First-principles data

- Ti6CSb2 [P-62m], Sb_i⁰, 27-site supercell: r2SCAN density of states within about 0.4 eV of the Fermi level 0.672 states/eV per atom
- Mg4Cu5Zn [P4/mmm], neutral Mg vacancy (8-fold site), 40-atom cell: PBEsol density of states within about 0.4 eV of the Fermi level 0.304 states/eV per atom
- ordered Hf0.5Ti1.5Al [P-3m1], Zr_Ti (14-fold site), 16.7% Zr-doped: PBEsol density of states within about 0.4 eV of the Fermi level 0.967 states/eV per atom
- CaNiCuSi2 [I-4m2]: LDA density of states within about 0.4 eV of the Fermi level 0.480 states/eV per atom
- MoSi3C4 [P1], V_C⁰ (site 1 of 4), 32-site supercell: HSE06 (remark: doubtful: the cells may differ in a second way, such as a distortion that only some of them made, so their differences needn't come from the stated change) density of states within about 0.4 eV of the Fermi level 0.064 states/eV per atom
- PtSeTe [P3m1], Te_Pt⁰ (site 5 of 5), 45-site supercell: r2SCAN density of states within about 0.4 eV of the Fermi level 0.329 states/eV per atom
- Pt3Ag [I4/mmm], Zn substituting for Ag, 1 in 8: r2SCAN+SOC density of states within about 0.4 eV of the Fermi level 0.947 states/eV per atom
- TiTaCo5Pt [Pmm2]: optB88-vdW density of states within about 0.4 eV of the Fermi level 1.040 states/eV per atom